First-principles data

* alpha-cristobalite SiO2 (101) surface, single silanol coverage 4.9 /nm², reaction In-O-H* + Hf(NMe2)4 → In-O-Hf(NMe2)3* + HNMe2 (next cycle's ligand exchange; following O-H* + InMe3 → O-InMe2* + CH4 and then O-InMe2* + H2O → O-InMe(OH)* + CH4 and then O-InMe(OH)* + H2O → O-In(OH)2* + CH4; the grafted In is bonded to one O and one OH of the surface), 1.63 nm² simulation cell: RPBE//r2SCAN+rVV10 (remark: r2SCAN+rVV10 missed its lab check on barriers; a barrierless path may exist; a lower path may exist) energy barrier measured from the adsorbed state 0.23 eV, transition state energy with respect to the isolated reactants -0.06 eV, barrier for the back reaction of the adsorbed products 1.12 eV, overall energy barrier including desorption (largest rise from any state to a later one) 0.35 eV
* clean TiN(100) slab, surface Ti atom (bonded to 5 N, and to N of the adsorbate; 0.1 Å below the adsorbate-free surface's top heavy atom; one of 2 alike) beside intact adsorbed N2H4, at a coverage of 0.86/nm²: RPBE ΔSCF on r2SCAN+rVV10 geometries (remark: its lab check passed, but had no case like this; its calibration, in a metal, may not carry over; the hole is probably overscreened in this small cell) Ti 2p3/2 XPS peak position on a Fermi-referenced binding-energy scale calibrated with one measured line 454.86 eV
* As occupying a single Si vacancy 3.5 Å below the δ-Ni2Si(100) surface with Ni termination, b < a < c setting: rev-vdW-DF2 (remark: this method missed its lab check on pure metals; the clean slab may be magnetic) reaction energy of As-for-Si substitution by AsH3 gas, with 3/2 H2(g) and solid Si as by-products 0.25 eV
* cubic AlSb, Ge atom occupying an Al lattice site (Ge_Al), charge state +1, free-carrier scattering neglected, defect concentration 1 × 10²⁰ cm⁻³: PBEsol (partly with r2SCAN force constants) + T-matrix and Boltzmann transport (remark: the same calculation in r2SCAN missed its lab check on dopants that give free carriers) LTC at room temperature with the defect modelled solely by its mass difference ΔM 34.2 W m⁻¹ K⁻¹
* polar o-phase (Pca21) Hf0.5Zr0.5O2 (101) film with 8 layers of metal ions and vacuum on both sides, polar axis along c, alternating Hf/Zr layers, 1 F⁻ added to the positive face and 1 F substituted for O on the negative face per 1×2 cell (74 Å²): r2SCAN on r2SCAN+rVV10 geometries (remark: not checked against measurements; includes the effect of the field from its faces' net charge) excess energy normalised to surface area, averaged over both sides, taking the crystal and free HF and H2O at 0 K as zero 1.437 J/m^2, ΔE vs. bulk m-phase (P21/c) and free HF and H2O at 0 K 467.3 meV per cation, reaction energy ΔE_r of the bare film with HF, releasing H2O, per pair of charges placed on the faces (negative if exothermic) -4.720 eV
* gas-phase reaction Ru(C2H5)Cp(CO) + SiH3NHSiH3 → RuH(N(SiH3)2)(C2H5)Cp(CO), second reactant: a molecular model of an imide bridge; surface modeled: silicon nitride: r2SCAN-D4//ωB97X-D3(BJ) (remark: not checked against measurements; a species has a lower, rearranged form) ΔH_rxn at 298 K 27.8 kJ mol⁻¹
* the first transition state in the aqueous cleavage of the Si-H bond of Si(GeH3)3-H (a cluster model of SiGe) by water, 3 further explicit waters, in pure water, associative path; at this point: Si-O forms and 2 H transfers: ωB97M-V/SMD//B3LYP-D4 Wiberg bond index of the Si–H bond to the leaving group 0.89, net atomic charge of the silicon centre from intrinsic atomic orbitals 0.50 e, IAO-derived partial atomic charge on the H being displaced -0.15 e, Si-O WBO (bond being formed) 0.40
* amorphous oxide with a metal composition of In:Ga:Zn = 5:1:6, In atom (bonded to 6 O; 2.61 Å from the defect) at interstitial H (charge -1; as a hydroxyl; nearest metals Zn at 2.4 Å, In at 2.6 Å, In at 2.8 Å, In at 2.9 Å and In at 3.1 Å): r2SCAN (remark: not checked against measurements; a learned potential made the glass; metals trap two of the electrons, and in HSE06 such forms are almost never as stable as charge +1; includes a lasting rearrangement of the glass; without the cell's charged background, about 0.2 eV higher per unit of positive charge; with the core hole its sign may differ) initial-state ΔBE(In 1s) vs. the In mean in the defect-free film -0.09 eV, In 1s binding energy shift without final-state effects, relative to the same atom in the absence of the defect -0.04 eV
* 4H-SiC (space group P6₃mc) in which P replaces 2.78% of the C atoms (1.3×10²¹ cm⁻³), ordered array of neutral impurities on hexagonal (h) sites, 4 nearest-neighbor Si, pure host's r2SCAN lattice, local symmetry 3m, spin-orbit coupling neglected: LAK on r2SCAN geometries (remark: not checked against measurements; another form is close in energy, and other methods may prefer it) energy shift on doping of the lowest component of the split conduction band minimum -0.190 eV, spectral weight of the lowest level of the split conduction band edge 88 %, doping-induced energy shift of the second level from the bottom of the split CB edge manifold -0.004 eV, spectral weight of the second-lowest level of the split conduction band edge 10 %
* Si(100)-2×1 saturated with coadsorbed OH and H (one pair per dimer, all OH on one side of the row), reaction O-H* + AlMe3 → O-AlMe2* + CH4 (first ligand exchange), computational cell spanning 1.18 nm^2: HSE06-D3(BJ)//r2SCAN+rVV10 with a CCSD(T) cluster correction (remark: not checked against measurements) reactant adsorption energy (negative if bound) -1.33 eV, ΔE from infinitely separated reactants to infinitely separated products -2.51 eV, reaction energy ΔE from non-interacting reactants to adsorbed products, desorption not included -2.67 eV, energy required to desorb the gaseous product 0.17 eV
* reduced-density amorphous InGaZnO4 (ρ = 4.75 g cm⁻³), O atom (bonded to 1 Ga and 2 Zn; 3.33 Å from the defect) at interstitial H (charge +1; as a hydroxyl; nearest metals Ga at 2.4 Å, Zn at 2.5 Å, Zn at 2.7 Å, Zn at 2.7 Å and Zn at 3.2 Å): r2SCAN (remark: such values missed their lab check; a learned potential made the glass) ¹⁷O NMR quadrupolar coupling parameter C_Q 5.55 MHz, electric field gradient asymmetry parameter 0.45
* 4H-SiC, B atom occupying a Si lattice site (B_Si), 4H, hex. Si site, net charge -1, 1E+20 defects/cc, 300 K, relaxation-time approx., excl. free-carrier scattering: r2SCAN + T-matrix and Boltzmann transport (remark: this method missed its lab check on dopants that give free carriers; the defect's scattering is probably a little low) ν at 50% cumulative κ_L 4.4 THz, phonon mean free path (MFP) at which cumulative κ reaches 50% of the total 970 nm
* hydrolytic Si–O bond scission by H3O⁺ in aqueous acid for silicon oxynitride modeled as the Si(NHSiH3)(OSiH3)(OH)-OSiH3 cluster, 3 additional explicit H₂O, etchant at 1 mol L⁻¹, associative reaction path: r2SCAN-D4/SMD//B3LYP-D4 (remark: this method missed its lab check; in ωB97M-V/SMD it lies below a neighboring minimum, so is no barrier from that side) ΔG(separated reactants → TS2) at 25 °C (H transfer) 32.7 kJ mol⁻¹
* a single W adatom on W(110) with Mg in a quarter of its top layer: r2SCAN+rVV10 (remark: the added element's arrangement is assumed) shortest distance to an W atom at the transition state of the lowest-barrier hop 2.29 Å, h_TS of the easiest hop (zero at the clean surface's outermost atom) 1.39 Å, net Bader charge at the saddle point of the lowest-energy hopping path -0.40 e, size of the adatom's Hirshfeld spin moment at the activated state of the easiest hop 2.02 Bohr magnetons
* glassy In2O3, O atom (bonded to 3 In; to 4 In without the defect; 3.14 Å from the defect) at an O vacancy (charge +2; the missing O was bonded to 3 In; nearest metals In at 2.1 Å, In at 2.1 Å, In at 2.3 Å, In at 3.5 Å and In at 3.6 Å): HSE06 on r2SCAN geometries (remark: such values missed their lab check; a learned potential made the glass; includes a lasting rearrangement of the glass) ¹⁷O NMR quadrupolar coupling parameter C_Q 3.68 MHz
* gaseous CuCl(OH)⁺, triplet, cation of: chloro(hydroxo)copper: ωB97X-D3(BJ) (remark: a ground state's spin is unsure) Hirshfeld charge on Cu 0.68 e, Hirshfeld charge on Cl 0.15 e, Hirshfeld charge on the OH ligand 0.16 e, Hirshfeld spin on Cu 0.43, Hirshfeld spin on Cl 0.74, Hirshfeld spin population on the hydroxo ligand 0.83
* pristine Ru(0001), band of the antisymmetric deformation of CH3 bonded to C (2 modes per cell) at the reacting site after the step EtSH → SEt* + H* (EtSH dissociates at a bond to H), slab model with a cell area of 1.0 nm²: r2SCAN+rVV10 (remark: such values missed their lab check in r2SCAN+rVV10; the product may have lower forms) lower end of the band's harmonic frequency range 1468 1/cm, harmonic frequency ω of the band's highest-frequency mode 1480 1/cm
* two-layer InSe in parallel orientation (lower layer AbbA, upper layer BccB), +1% equibiaxial strain, bottom-up stacking notation, uppercase anions: rev-vdW-DF2 with spin-orbit coupling (remark: not checked against measurements) electrostatic potential offset Δφ of the upper layer relative to the lower (averaged over atomic positions) -5.0 mV
* gas-phase dissociative ionization e⁻ + RuCp(dmpd) → RuCp⁺ + dmpd + 2 e⁻, dmpd: 2,4-dimethylpentadienyl: r2SCAN-D4//ωB97X-D3(BJ) (remark: not checked against measurements) thermochemical onset at 0 K 10.82 eV
* the reaction Cu(dmap)2* → Cu(dmap)* + dmap* on Al-terminated θ-CuAl2(001) precovered with 3.8 CH3 per nm², 1.83 nm² cell, dmap: 1-dimethylamino-2-propoxide: r2SCAN+rVV10//rev-vdW-DF2 (remark: the same calculation in rev-vdW-DF2 missed its lab check on clean surfaces' barriers; the saddle has no imaginary mode on a rigid slab; the surface itself rearranges; the layer rearranges into a higher form than its reference, and a lower one may exist; the search may have missed a lower arrangement of the layer; it binds differently on the clean surface) coverage-induced shift of the transition-state energy from its clean-surface value, both relative to the gas phase -0.22 eV
* RuSi (Pm-3m), in tension along [111], other stresses relaxed: r2SCAN true axial stress σ_t under 1% tensile strain 2.04 GPa, true axial stress σ_t under 2.5% tensile strain 5.24 GPa, true axial stress σ_t under 5% tensile strain 10.0 GPa, true axial stress σ_t under 7.5% tensile strain 13.9 GPa
* interstitial molecular O2 in amorphous indium zinc oxide (In:Zn = 1:3), at a site beside a void where it rests at charge 0 as a triplet O2 molecule, with O bonded to Zn at 2.36 Å, and O bonded to Zn at 2.31 Å, Fermi level at the conduction band minimum, against O2 gas: HSE06 (relaxed in HSE06) (remark: a learned potential made the glass; not checked against measurements, and a related check on crystals missed; without dispersion; one site in one model; includes a lasting rearrangement of the glass) energy of formation for charge state 0 2.44 eV
* monoclinic HfO2, Cd atom occupying a Hf lattice site (Cd_Hf), N↑ − N↓ equivalent to 2 μB at q = +2 and 1 μB at q = +1: DD-r2SCAN (remark: the same atoms are lower as another defect; such values missed their lab check) vertical PL energy, conduction band electron captured by the defect at q = +2 4.60 eV
* amorphous oxide with a metal composition of In:Ga:Zn = 2:3:1, Ga atom (bonded to 4 O; 2.50 Å from the defect) at interstitial H (charge -1; as a hydroxyl; nearest metals Ga at 2.5 Å, In at 2.5 Å, Ga at 2.6 Å, Ga at 3.0 Å and Ga at 3.0 Å): LAK on r2SCAN geometries (remark: such values missed their lab check; a learned potential made the glass; it may ionize in a larger cell; metals trap two of the electrons, and in HSE06 such forms are almost never as stable as charge +1) C_Q(⁷¹Ga) 22.0 MHz
* bare Cu(111), full inhibitor layer of butyltrihydroxysilane (bound by Si(nBu)(OH)3 → SiC4H11O3* + ½ H2), 1.48 nm² cell, 5.4 molecules per nm²: r2SCAN+rVV10 (remark: some protons have moved) mean O–Cu bond distance between adsorbate and surface 2.07 Å, mean fragment charge (Bader) for the largest adsorbed piece of a molecule -0.65 e, change in the surface-normal dipole moment per cell compared with the uninhibited surface, positive if its positive end is on the vacuum side 0.76 e Å
* the reaction MoO(NH2)(OH)* → MoO(NH2)* + OH* on Mo/N-terminated β-Mo2N(001): harmonic transition-state theory on rev-vdW-DF2 (remark: this method missed its lab check on barriers) log10 of the forward rate coefficient in s⁻¹ at 200 °C 9.0, log10 of the forward rate coefficient in s⁻¹ at 300 °C 9.8, log10 of the forward rate coefficient in s⁻¹ at 400 °C 10.3, 300 °C reverse rate constant per site at unit coverages, log10(k/s⁻¹) 9.8
* the gas-phase dissociative ionization e⁻ + S3 → S2⁺ + S + 2 e⁻, parent molecule: trisulfur: r2SCAN-D4//ωB97X-D3(BJ) (remark: not checked against measurements) thermochemical onset at 0 K 12.25 eV
* rutile SnO2 (P42/mnm, No. 136), Ag atom occupying a Sn lattice site (Ag_Sn), most stable geometry for each charge state: HSE06 (remark: not checked against measurements) formation enthalpy change ΔH_f of the defect (q = +1, E_F = E_VBM) at -1.5% hydrostatic volumetric strain -72 meV, formation enthalpy change ΔH_f of the defect (q = +1, E_F = E_VBM) at +1.5% hydrostatic volumetric strain 64 meV, strain-induced shift in formation energy under -2% in-plane biaxial strain on (001), q = +1, E_F = E_VBM -164 meV, strain-induced shift in formation energy under +2% in-plane biaxial strain on (001), q = +1, E_F = E_VBM 116 meV, strain-induced shift in formation energy for charge state q = +1 with E_F at the valence band maximum, uniaxial stress along [100], ε = -1% -18 meV, strain-induced shift in formation energy for charge state q = +1 with E_F at the valence band maximum, uniaxial stress along [100], ε = +1% 12 meV
* elementary step cyclo[C(CHCH)CCHCHCH]* → cyclo[C(CCH)CCHCHCH]* + H* on the Ir(211) surface: harmonic transition-state theory on optB88-vdW//rev-vdW-DF2 (remark: the same calculation in rev-vdW-DF2 missed its lab check on barriers) log10 of the forward rate coefficient in s⁻¹ at 200 °C 6.4, log10 of the forward rate coefficient in s⁻¹ at 300 °C 7.7, log10 of the forward rate coefficient in s⁻¹ at 400 °C 8.5, 300 °C reverse rate constant per site at unit coverages, log10(k/s⁻¹) 4.3
* hydroxylated monoclinic ZrO2(-111) with 4.5 bridging OH nm⁻², reaction O-H* + MoCl5 → O-MoCl4* + HCl, surface cell area 1.33 nm², p = 10 Pa: transition-state theory on rev-vdW-DF2//r2SCAN+rVV10 (remark: not checked against measurements; with estimated vibrations) Arrhenius activation energy for desorption of the gaseous product at 250 °C 0.43 eV, base-10 logarithm of the product desorption rate constant in s⁻¹ at 250 °C 11.5
* one Hf atom on free-standing monolayer 1H-WS2 with a vacancy of one W and three of its S neighbours (cut from the upper face): HSE06+rVV10 on r2SCAN+rVV10 geometries (remark: the same calculation in r2SCAN+rVV10 missed its lab check) maximum binding energy over all sites, relative to the free atom (positive = bound) 9.06 eV, energy of the lowest-energy site referenced to the adatom on the pristine sheet -7.07 eV
* Pca2₁ ZrO2 with 6.25% Y on cation sites, compensated by vacancies on 1.56% of O sites, 0% biaxial strain relative to the polar phase's (111) plane, lowest-energy orientation for this phase, one Zr30Y2O63 SQS cell: PBEsol (remark: not checked against measurements) total energy difference with respect to the Pca2_1 ferroelectric film 0.0 meV per formula unit